Computed values

Crystal; Symmetry; Case; Method; Remark; Surface energy [J/m2]
MgV4GaC2; P-6m2, #187; (11-20)-oriented surface, t_film = 4.4 Å; GGA-PBEsol; -; 2.66
Sc2NS; P6_3/mmc, #194; (11-20)-oriented surface, t_film = 5.0 Å; HSE; doubtful: it includes the strain energy of another functional's geometry; 1.72
AuSnAs; C2; (100) surface, 13.3 Å film; MACE-MPA-0 (machine-learned potential); -; 0.34
Ta9Nb2; C2/m, #12; (110)-oriented surface, t_film = 8.9 Å; PET-OMAD-S (machine-learned potential); -; 2.69